DFT results

formula, system, functional, remark, result
amorphous oxide with a metal composition of In:Ga:Zn = 3:1:2, "O atom (neighbours Ga at 1.87 Å (which has 5 O), Zn at 1.97 Å (4 O), In at 2.07 Å (6 O), Zn at 2.32 Å (4 O); 3.83 Å from the defect) at interstitial H (charge -1; as H on metal; nearest metals Zn at 1.7 Å, Zn at 1.7 Å, In at 3.0 Å, In at 3.2 Å and Ga at 3.3 Å)", HSE06 ΔSCF on r2SCAN geometries, "not checked against measurements; a learned potential made the glass; the structure isn't a minimum in HSE06; usually not the lowest form at this charge; includes a lasting rearrangement of the glass; without the cell's charged background, about 0.2 eV higher per unit of positive charge", core-level O 1s binding-energy shift (relative to its element's mean in the defect-free film) 0.11 eV
H-terminated Ge(100)-(2×1) (one H per dimer atom), "etch step (*Ge)2(*GeH)GeH + HCl(g) → (*Ge)(*GeH)GeHCl + *GeH (HCl breaking the Ge-Ge back bond), lateral cell size: 1.28 nm²", transition-state theory on HSE06-D3(BJ)//r2SCAN+rVV10 with a ωB97M-V cluster correction, r2SCAN+rVV10 missed its lab check on barriers; a lower path may exist, "log10 of the rate of crossing the barrier in s⁻¹ (from the gas at 1 Torr, per free site, 25 °C) -19.5; log10 of the rate of crossing the barrier in s⁻¹ (from the gas at 1 Torr, per free site, 250 °C) -9.8; log10 of the rate of crossing the barrier in s⁻¹ (from the gas at 1 Torr, per free site, 600 °C) -4.4; log10 of the rate constant of crossing the barrier in s⁻¹ (from the adsorbed state, 25 °C) -13.5; log10 of the rate constant of crossing the barrier in s⁻¹ (from the adsorbed state, 250 °C) -2.5"
ZrO2:Ca (9.38 cat%) in the monoclinic P21/c phase with compensating V_O on 4.69% of sites, "fully relaxed, single Zr29Ca3O61 SQS", DFT (r2SCAN), -, mean static permittivity (at fixed strain) 19.5; lowest principal static permittivity (at fixed strain) 17.0; middle principal static permittivity (at fixed strain) 20.1; highest principal static permittivity (at fixed strain) 21.3
bare TiN(100) slab, "tricarbonyl(2,3-dimethylbutadiene)ruthenium adsorbed on a full inhibitor layer of butylphosphonic acid (bound by BuPO3H2 → PC4H10O3* + ½ H2; 5.6 per nm²), 1.78 nm² periodic slab model", optB88-vdW//r2SCAN+rVV10, not checked against measurements, molecular adsorption energy (negative if bound) -0.61 eV